compound	symmetry	case	observed	functional	remark	result
SrEu	Cmmm, No. 65	+1.5% shear strain between [010] and [001]	-	GGA-PBEsol	-	magnetic moment 0.0 μB/atom
WRu	P4/mmm	on the lattice of NbRu	-	GGA-PBEsol	-	mean distance to the nearest neighbour 2.725 Å; mean distance from the W site to its 14 nearest neighbours 2.904 Å
Sc2InN3	P-3m1	-1% biaxial strain in the (10-10) plane	-	GGA-PBEsol	-	calculated band gap 0.7 eV
ordered AlP₀.₅Sb₀.₅	P3m1, No. 156	-	-	GGA-PBE	without LO-TO splitting	highest zone-center phonon 402 cm-1
MnFe₂CoGe₂	P3m1, No. 156	-	-	GGA-PBEsol	-	volume 11 Å³/atom
SnO₂	C222₁, No. 20	-	SnO2 (tetragonal, P42/mnm): band gap = 3.6 eV	r²SCAN	-	calculated band gap 2.6 eV
HfZr₃S₂Se₆	Pm, No. 6	-3% uniaxial strain along [010]	-	PBE+D3(BJ)	-	volume 23 Å³/atom
Hf₂ZrTiO₈	P2, No. 3	-2% biaxial strain in the (001) plane	-	PET-MAD-S 1.6 (machine-learned potential)	-	volume 13 Å³/atom
Sn₃Ta₃C₄Ge₂	P3m1, No. 156	-	-	DFT-LDA	doubtful: it includes the strain energy of another functional's geometry	formation energy 0.5 eV/atom
K₃Ca₂SbO₆	Fddd, No. 70	-	-	MACE-MPA-0+D3(BJ) (machine-learned potential)	-	shear modulus (Hill average) 48.80 GPa; Young's modulus (Hill average) 121.1 GPa; Poisson's ratio (Hill average) 0.241; longitudinal speed of sound in a polycrystal 6.103 km/s; transverse speed of sound in a polycrystal 3.567 km/s; elastic Debye temperature 477.8 K
NaSbTe2	R-3m	+3.6% uniaxial strain along [0001], other dimensions held	-	CHGNet 0.3.0 (machine-learned potential)	-	energy relative to the unstrained cell 2.229 meV/atom; uniaxial stress, positive in tension 0.590 GPa
Nb₂VCN₂	P3̄m1, No. 164	-	-	SevenNet-0 (machine-learned potential)	-	volume 11 Å³/atom
Co4Al3Fe	P4/mmm	+3% biaxial strain in the (100) plane	-	GGA-PBE	-	calculated band gap 0.0 eV
K₂TaNbSe₆	P4/mmm, No. 123	-	-	r2SCAN+rVV10	-	density of states within about 0.2 eV of the Fermi level 0.355 states/eV per atom
Ga2Al5P2As5	R3m	-	-	GGA-PBEsol	-	calculated band gap 1.1 eV
CaPbF₄	P4/mmm, No. 123	-	-	DFT-LDA	-	lowest optical phonon at the zone centre (negative if imaginary) 108.0 cm⁻¹
TiTaRu2	P4/mmm	at 4 GPa	-	MACE-MPA-0 (machine-learned potential)	-	lowest optical phonon at the zone centre (negative if imaginary) 106.5 cm⁻¹
CuNi₃In₂	P6̄m2, No. 187	+1% biaxial strain in the (0001) plane, other dimensions held	-	GGA-PBEsol	-	mean distance to the nearest neighbour 2.501 Å; shortest distance from In to its first shell of neighbours 2.569 Å; longest distance from In to its first shell of neighbours 2.576 Å
MoSSe	P6̄m2, No. 187	-2% biaxial strain in the (0001) plane	-	GFN1-xTB (tight binding)	doubtful: it relaxed to a cell whose proportions differ from the given one's by over 8%	volume 18 Å³/atom
SrAl₂HfO₆	P3̄m1, No. 164	-	-	rSCAN	doubtful	hole mass (harmonic mean over directions) 1.512 m_e
wurtzite GaN	P63mc	+0.8% biaxial strain in the (10-10) plane	unstrained GaN (hexagonal, P63mc): band gap = 3.4 eV	GGA-PBE	-	calculated band gap 1.6 eV
PtSTe	F4̄3m, No. 216	-	-	GGA-PBE	-	density 7.593 g/cm³; mean distance to the nearest neighbour 2.513 Å; lattice constant a 10.75 Å; mean distance from the Pt site to its 3 nearest neighbours 2.426 Å
Cu3AsSe4	I-42m	+0.75% uniaxial strain along [001]	unstrained Cu3AsSe4 (I-42m): density = 5.61 g/cm³; unstrained Cu3AsSe4 (tetragonal, sphalerite-like, I-42m): a = 5.57, c = 10.957 Å	GGA-PBEsol	-	lattice constant a 5.523 Å; lattice constant c 11.06 Å; density 5.723 g/cm³; mean distance to the nearest neighbour 2.377 Å; shortest distance from Se to its first shell of neighbours 2.361 Å; longest distance from Se to its first shell of neighbours 2.473 Å
Zn₆WO₈	Fm3̄m, No. 225	at 6 GPa	-	r2SCAN+rVV10	-	volume 10 Å³/atom